Simulation summary

At the DFT (PBEsol) level, ordered Sc0.5Al0.5N [Pmc21] shows an energy of formation of -1.60 eV/atom.

At the AM05 level, SrCaGe [P-62m] (remark: doubtful: it includes the strain energy of another functional's geometry) shows an energy of formation of -0.65 eV/atom.

At the OFR2 level, CuGeTi [P63mc] (remark: doubtful: it includes the strain energy of another functional's geometry) shows an energy of formation of -0.41 eV/atom.

At the DFT (PBEsol) level, BiIr4O12Y [C2/m] (remark: doubtful) shows an energy of formation of -1.22 eV/atom.

According to DFT (r2SCAN), BiSc3Se6 [P21/m] has an energy of formation of -1.52 eV/atom.

At the DFT (PBEsol) level, GePtSi2Zr2 [Pmn21] shows an energy of formation of -0.88 eV/atom.

At the DFT (r2SCAN) level, Ag3Cd2Ge2LiSe6Te2 [P1] shows an energy of formation of -0.45 eV/atom.

According to DFT (LDA), AlAuTe2 [I-42d] has an energy of formation of -0.13 eV/atom.

According to DFT (r2SCAN), Ba2O2SeTeZn2 [P3m1] has an energy of formation of -1.90 eV/atom.

At the SevenNet-0 (machine-learned potential) level, Ca2PdAu [P21/m] shows an energy of formation of -0.78 eV/atom.

According to r²SCAN+SOC, Ir3PtRh3 [R-3] (remark: doubtful: it includes the strain energy of another functional's geometry) has an energy of formation of -0.01 eV/atom.

At the DFT (r2SCAN) level, Zr6Ru5Pd [Immm] shows an energy of formation of -0.68 eV/atom.

At the revTPSS level, CuInSnTe4 [I-4] (remark: doubtful: it includes the strain energy of another functional's geometry) shows an energy of formation of -0.16 eV/atom.

According to DFT (PBEsol), Mg3SSnTe3 [Cm] has an energy of formation of -0.77 eV/atom.

At the hybrid DFT (HSE06) level, AuAg6In2 [C2/m] shows an energy of formation of -0.10 eV/atom.

According to DFT (PBEsol), Al4AsP2Sb [P3m1] has an energy of formation of -0.37 eV/atom.

According to DFT (PBEsol), Al2O6PbSr [Fm-3m] has an energy of formation of -2.28 eV/atom.

According to optPBE-vdW, an atomically thin sheet of Hf2Se10TiZr2 [Cm] (1 ML) (remark: doubtful: it includes the strain energy of another functional's geometry) has an energy of formation of -1.24 eV/atom.

At the MACE-MPA-0 (machine-learned potential) level, AuMn6NiTa4 [P-3m1] shows an energy of formation of -0.15 eV/atom.

According to PET-OMAD-S (machine-learned potential), AgCa8CuPd6 [Fmm2] has an energy of formation of -0.53 eV/atom.

At the DFT (r2SCAN) level, ZnCdIn2Ga2Se4Te4 [C2] shows an energy of formation of -0.60 eV/atom.

At the DFT (r2SCAN) level, a sheet of KOsOCl4 [C2/m] (1 layer) (remark: doubtful: it includes the strain energy of another functional's geometry) shows an energy of formation of -1.20 eV/atom.

At the MACE-MPA-0 (machine-learned potential) level, MgZrRhZn [F-43m] shows an energy of formation of -0.47 eV/atom.

At the hybrid DFT (HSE06) level, AsCoO4 [Imma] shows an energy of formation of -1.21 eV/atom.